When B2 NdHg(100) on top of fcc Cu(100) is calculated with r²SCAN+rVV10, the ideal work of separation is 2.63 J/m^2, the shortest distance across the interface is 2.68 angstrom and the contact potential is -1.30 eV. When anti-K2NiF4-type Ca₄Bi₂O(001) on top of cubic GaN(110) is calculated with r²SCAN+rVV10, the ideal work of separation is 1.55 J/m^2, the shortest distance across the interface is 2.32 angstrom and the interfacial dipole energy is -0.540 eV. We ran r²SCAN+rVV10 on CsCl-type ErMg(110) on top of cubic CeO₂(110) (remark: this method failed a lab check: work of separation) and found that its ideal work of separation is 2.89 J/m^2. When tetragonal AgTaF₆(001) on top of tetragonal Ba₃SiO₅(001) is calculated with r²SCAN+rVV10, the ideal work of separation is 1.44 J/m^2, the shortest distance across the interface is 2.16 angstrom and the interfacial dipole energy is 2.12 eV.